Simulation summary

nonpolar o-phase (Pbcn) Hf₀.₅Zr₀.₅O₂ (010) film with 4 layers of metal ions and vacuum on both sides, Miller indices referred to a 4.9 × 5.7 × 5.2 Å cell, alternating Hf and Zr planes, clean surface by HSE06 on r2SCAN+rVV10 geometries (remark: this method missed its lab check; the k-mesh can miss a band edge) → ionisation energy I from bulk Ev at the face with higher E_vac 8.72 eV, bulk-referenced ionization potential on the side with the lower vacuum level 8.55 eV
free-standing (111) slab of polar orthorhombic (Pca21) ZrO₂ with 2 cation layers, bulk polarization along c, pristine surfaces by r2SCAN+rVV10 (remark: the same calculation in HSE06 missed its lab check; the k-mesh can miss a band edge) → bulk-referenced IP on the positive side of the polarization 7.07 eV, IP (bulk VBM, P⁻ surface) 7.43 eV
free-standing HfO₂(111) (cubic P-43m parent phase, thickness of 5 cation layers), at +3% biaxial strain, bare, held to its symmetry by r2SCAN+rVV10 (remark: the same calculation in HSE06 missed its lab check; keeps its phase only while its symmetry is held; the k-mesh can miss a band edge) → bulk-referenced IP on the positive side of the polarization 7.44 eV, IP (bulk VBM, P⁻ surface) 7.40 eV
substrate-free film of 10 cation layers cut parallel to (11-20) from a wurtzite-type ZnO crystal (P63mc), with 1 adsorbed NH₃ per face in a 29 Å² surface unit cell by one-shot HSE06 on r2SCAN+rVV10 orbitals and geometries (remark: this method missed its lab check; sensitive to the arrangement of H; the k-mesh can miss a band edge) → ionization energy (IE) from the bulk VBM to the mean vacuum level of the two faces 5.37 eV